DFT results

K on Ru's site in amorphous Ru50Ta50 (mean over sites) was studied in PBEsol on r²SCAN geometries (remark: not checked against measurements; a learned potential made the glass; only 2 sites gave a value), where its substitution energy with bulk K and bulk Ru as reference states equals 5.94 eV.
Within rev-vdW-DF2, B substituting for one W atom at a depth of 3.1 Å in W(100) (B moves off-site on relaxation) (remark: this method missed its lab check on pure metals) is found to have a B-on-W defect formation energy E$_f$ (chemical potentials: gas-phase BH$_3$ − 3/2 H$_2$ for B, elemental solid for W) of 1.23 eV and a ΔE$_{seg}$ (this site minus the equivalent site at 4.6 Å depth) of -0.68 eV.
Mg substituting for one Ir atom at a depth of 2.2 Å in Ir(111) was studied in rev-vdW-DF2 (remark: this method missed its lab check on pure metals), where its substitutional formation energy E$_{form}$ (Mg supplied by solid magnesium, Ir removed to solid iridium) equals -1.01 eV and its ΔE$_{seg}$ (this site minus the equivalent site at 4.4 Å depth) equals -0.52 eV.
one Ag atom filling a single Al vacancy 2.2 Å beneath the Al/Rh-terminated (110) facet of RhAl was studied in r²SCAN+rVV10 on rescaled rev-vdW-DF2 geometries (remark: the same calculation in rev-vdW-DF2 missed its lab check on pure metals), where its substitutional formation energy E$_{form}$ (Ag supplied by solid silver, Al removed to solid aluminum) equals 3.28 eV and its ΔE$_{seg}$ (this site minus the equivalent site at 4.3 Å depth) equals 0.25 eV.
one aluminum atom incorporated on the cobalt sublattice of CoSi$_2$ at 3.8 Å below the silicon-terminated (111) face was studied in BEEF-vdW on rescaled rev-vdW-DF2 geometries (remark: the same calculation in rev-vdW-DF2 missed its lab check on pure metals; the thin clean slab is slightly more stable with its upper planes slid), where its E$_f$(Al_Co) vs. solid Al and FM bulk Co equals 2.33 eV.
Within PBEsol on r²SCAN geometries, amorphous Ta$_{36}$Si$_{14}$N$_{50}$ with one Ta atom replaced by Hf (arithmetic mean over sites) (remark: not checked against measurements; a learned potential made the glass; only 1 site gave a value) is found to have a substitution energy with bulk Hf and bulk Ta as reference states of -0.62 eV.
Within RPBE on rescaled rev-vdW-DF2 geometries, Si substituting for one Mo atom at a depth of 0.7 Å in Mo(111) (remark: the same calculation in rev-vdW-DF2 missed its lab check on pure metals) is found to have a substitutional formation energy E$_{form}$ (Si supplied by solid silicon, Mo removed to solid molybdenum) of -1.14 eV and a ΔE$_{seg}$ (this site minus the equivalent site at 5.2 Å depth) of -1.06 eV.
Within BEEF-vdW on rescaled rev-vdW-DF2 geometries, substitutional O at the Ru site 4.2 Å below the Al/Ru-terminated RuAl(110) surface (O moves off-site on relaxation) (remark: the same calculation in rev-vdW-DF2 missed its lab check on pure metals) is found to have an energy to replace one ruthenium atom with oxygen, using gaseous H$_2$O minus H$_2$ as the source and solid ruthenium as the sink of 2.66 eV.
Ta in place of one Al atom in the top plane of the Al-terminated θ-CuAl2(001) surface was studied in BEEF-vdW on rescaled rev-vdW-DF2 geometries (remark: the same calculation in rev-vdW-DF2 missed its lab check on pure metals), where its substitutional formation energy E$_{form}$ (Ta supplied by solid tantalum, Al removed to solid aluminum) equals 1.07 eV and its ΔE$_{seg}$ (this site minus the equivalent site at 4.7 Å depth) equals 0.66 eV.
Within RPBE on rescaled rev-vdW-DF2 geometries, the Si/Ti-terminated (131) surface of C54-type TiSi$_2$ containing one Ru-on-Ti point defect 0.6 Å deep (unit cell with a < b < c) (remark: the same calculation in rev-vdW-DF2 missed its lab check on pure metals) is found to have a substitutional formation energy E$_{form}$ (Ru supplied by solid ruthenium, Ti removed to solid titanium) of -0.31 eV and a ΔE$_{seg}$ (this site minus the equivalent site at 4.6 Å depth) of -0.55 eV.
the Al-terminated Al$_3$Ti(110) slab with one Sn atom substituted for Al in its uppermost atomic plane was studied in BEEF-vdW on rescaled rev-vdW-DF2 geometries (remark: the same calculation in rev-vdW-DF2 missed its lab check on pure metals), where its substitution energy referenced to solid α-Sn and solid Al equals -0.36 eV and its ΔE$_{seg}$ (this site minus the equivalent site at 5.4 Å depth) equals -0.94 eV.
one arsenic atom incorporated on the tantalum sublattice of TaSi$_2$ at 4.2 Å below the silicon-terminated (10$\bar{1}$2) face was studied in rev-vdW-DF2 (remark: this method missed its lab check on pure metals; metastable, as a structure with a displaced host atom lies lower), where its As-on-Ta defect formation energy E$_f$ (chemical potentials: gas-phase AsH$_3$ − 3/2 H$_2$ for As, elemental solid for Ta) equals 3.34 eV.
Al in place of one Ir atom 0.3 Å below the Al/Ir-terminated IrAl(110) surface was studied in r²SCAN+rVV10 on rescaled rev-vdW-DF2 geometries (remark: the same calculation in rev-vdW-DF2 missed its lab check on pure metals), where its substitutional formation energy E$_{form}$ (Al supplied by solid aluminum, Ir removed to solid iridium) equals 0.29 eV and its ΔE$_{seg}$ (this site minus the equivalent site at 4.4 Å depth) equals -1.68 eV.
Within RPBE on rescaled rev-vdW-DF2 geometries, Ru substituting for one Cu atom at a depth of 2.1 Å in Cu(111) (remark: the same calculation in rev-vdW-DF2 missed its lab check on pure metals) is found to have a substitutional formation energy E$_{form}$ (Ru supplied by solid ruthenium, Cu removed to solid copper) of 1.08 eV and a ΔE$_{seg}$ (this site minus the equivalent site at 4.1 Å depth) of 0.16 eV.
Within r²SCAN+rVV10 on rescaled rev-vdW-DF2 geometries, Zn substituting for one Al atom in the first atomic layer of Al-terminated γ-TiAl(110) (indices given with respect to the four-atom unit cell) (remark: the same calculation in rev-vdW-DF2 missed its lab check on pure metals; the slab may have a lower magnetic state) is found to have a substitutional formation energy E$_{form}$ (Zn supplied by solid zinc, Al removed to solid aluminum) of 0.31 eV and a ΔE$_{seg}$ (this site minus the equivalent site at 5.5 Å depth) of -0.14 eV.
I_Ru in the outermost atomic layer of Ru(0001) (I moves off-site on relaxation) was studied in r²SCAN+rVV10 on rescaled rev-vdW-DF2 geometries (remark: the same calculation in rev-vdW-DF2 missed its lab check on pure metals), where its I-for-Ru substitutional energy with μ(I) = E(HI, gas) − ½E(H$_2$, gas) and μ(Ru) = E(solid Ru) per atom equals -1.14 eV and its ΔE$_{seg}$ (this site minus the equivalent site at 4.2 Å depth) equals -5.03 eV.
Pt in place of one Si atom in the top plane of the Si-terminated hexagonal MoSi2(10-11) surface was studied in r²SCAN+rVV10 on rescaled rev-vdW-DF2 geometries (remark: the same calculation in rev-vdW-DF2 missed its lab check on pure metals), where its substitutional formation energy E$_{form}$ (Pt supplied by solid platinum, Si removed to solid silicon) equals 0.62 eV and its ΔE$_{seg}$ (this site minus the equivalent site at 4.5 Å depth) equals -0.81 eV.
Within RPBE on rescaled rev-vdW-DF2 geometries, one As atom filling a single Ni vacancy 0.3 Å beneath the Ni/Si-terminated (111) facet of NiSi (As relaxes to an off-site position, axes chosen so that b < a < c) (remark: the same calculation in rev-vdW-DF2 missed its lab check on pure metals) is found to have a substitutional formation energy E$_f$ (μ_As from gaseous AsH$_3$ minus 3/2 H$_2$, μ_Ni from ferromagnetic solid Ni) of -0.02 eV.
Within BEEF-vdW on rescaled rev-vdW-DF2 geometries, Br in place of one Ni atom 2.0 Å below the ferromagnetic Ni(111) surface (remark: the same calculation in rev-vdW-DF2 missed its lab check on pure metals) is found to have an E$_{sub}$ (Br from HBr(g) − ½ H$_2$(g), Ni to FM bulk Ni) of 2.96 eV and a ΔE$_{seg}$ (this site minus the equivalent site at 4.0 Å depth) of 0.05 eV.
Within BEEF-vdW on rescaled rev-vdW-DF2 geometries, Si filling a single Ni vacancy 4.4 Å beneath the δ-Ni$_2$Si(100) surface with Ni termination (axes chosen so that b < a < c) (remark: the same calculation in rev-vdW-DF2 missed its lab check on pure metals; the clean slab may be magnetic) is found to have an E$_f$(Si_Ni) vs. solid Si and FM bulk Ni of 1.48 eV.
Within RPBE on rescaled rev-vdW-DF2 geometries, the Si-terminated NbSi$_2$(10$\bar{1}$2) slab with one Sb atom substituted for Si in its uppermost atomic plane (remark: the same calculation in rev-vdW-DF2 missed its lab check on pure metals) is found to have a Sb-on-Si defect formation energy E$_f$ (chemical potentials: gas-phase SbH$_3$ − 3/2 H$_2$ for Sb, elemental solid for Si) of -1.57 eV and a ΔE$_{seg}$ (this site minus the equivalent site at 4.1 Å depth) of -2.01 eV.
Ni substituting for one Al atom at a depth of 4.7 Å in Al(111) was studied in r²SCAN+rVV10 on rescaled rev-vdW-DF2 geometries (remark: the same calculation in rev-vdW-DF2 missed its lab check on pure metals), where its E$_f$(Ni_Al) referenced to solid Al and FM bulk Ni equals -0.68 eV.
W in place of one Si atom 2.1 Å below the Ru/Si-terminated CsCl-type RuSi(110) surface was studied in r²SCAN+rVV10 on rescaled rev-vdW-DF2 geometries (remark: the same calculation in rev-vdW-DF2 missed its lab check on pure metals), where its substitutional formation energy E$_{form}$ (W supplied by solid tungsten, Si removed to solid silicon) equals 1.68 eV and its ΔE$_{seg}$ (this site minus the equivalent site at 4.2 Å depth) equals -0.57 eV.
Nb in place of one Si atom 1.4 Å below the Si-terminated NiSi2(111) surface was studied in rev-vdW-DF2 (remark: this method missed its lab check on pure metals), where its substitutional formation energy E$_{form}$ (Nb supplied by solid niobium, Si removed to solid silicon) equals 0.93 eV and its ΔE$_{seg}$ (this site minus the equivalent site at 4.6 Å depth) equals 0.29 eV.
Within BEEF-vdW on rescaled rev-vdW-DF2 geometries, As-doped stepped Rh(211) (one substitutional dopant in the top plane) (remark: the same calculation in rev-vdW-DF2 missed its lab check on pure metals) is found to have an As-on-Rh defect formation energy E$_f$ (chemical potentials: gas-phase AsH$_3$ − 3/2 H$_2$ for As, elemental solid for Rh) of -2.87 eV and a ΔE$_{seg}$ (this site minus the equivalent site at 4.5 Å depth) of -2.14 eV.
Within BEEF-vdW on rescaled rev-vdW-DF2 geometries, I in place of one Al atom 2.1 Å below the Al/Ni-terminated NiAl(110) surface (remark: the same calculation in rev-vdW-DF2 missed its lab check on pure metals) is found to have an I-for-Al substitutional energy with μ(I) = E(HI, gas) − ½E(H$_2$, gas) and μ(Al) = E(solid Al) per atom of 4.41 eV and a ΔE$_{seg}$ (this site minus the equivalent site at 4.2 Å depth) of -0.28 eV.
Within rev-vdW-DF2, one fluorine atom incorporated on the silicon sublattice of ScSi at 0.4 Å below the scandium-terminated (010) face (axes c < a < b, F relaxes off the site) (remark: this method missed its lab check on pure metals; run without spin, though it may be magnetic) is found to have a F-for-Si substitutional energy with μ(F) = E(HF, gas) − ½E(H$_2$, gas) and μ(Si) = E(solid Si) per atom of -0.82 eV and a ΔE$_{seg}$ (this site minus the equivalent site at 5.4 Å depth) of -1.14 eV.
a single substitutional I impurity in the surface plane of Pd(111) (off-site relaxation of I) was studied in BEEF-vdW on rescaled rev-vdW-DF2 geometries (remark: the same calculation in rev-vdW-DF2 missed its lab check on pure metals), where its I-for-Pd substitutional energy with μ(I) = E(HI, gas) − ½E(H$_2$, gas) and μ(Pd) = E(solid Pd) per atom equals -1.24 eV and its ΔE$_{seg}$ (this site minus the equivalent site at 4.5 Å depth) equals -1.53 eV.
Within RPBE on rescaled rev-vdW-DF2 geometries, Ru in place of one N atom 0.8 Å below the N-terminated ε-TaN(10-11) surface (Ru moves off-site on relaxation) (remark: the same calculation in rev-vdW-DF2 missed its lab check on pure metals) is found to have a substitution energy (Ru taken from solid Ru, N returned to gaseous NH3 minus 3/2 H2) of 1.32 eV and a ΔE$_{seg}$ (this site minus the equivalent site at 4.8 Å depth) of -4.75 eV.
Within rev-vdW-DF2, substitutional C at the Co site 2.1 Å below the Al/Co-terminated CoAl(110) surface (C moves off-site on relaxation) (remark: this method missed its lab check on pure metals) is found to have a formation energy of substitutional C from gaseous CH$_4$, yielding 2 H$_2$(g) and ferromagnetic bulk Co of 3.43 eV and a ΔE$_{seg}$ (this site minus the equivalent site at 4.1 Å depth) of -1.74 eV.
Within r2SCAN meta-GGA, amorphous Ta$_2$N with one Ta atom replaced by Hf (arithmetic mean over sites) (remark: not checked against measurements; a learned potential made the glass) is found to have a substitution energy with bulk Hf and bulk Ta as reference states of -0.57 eV.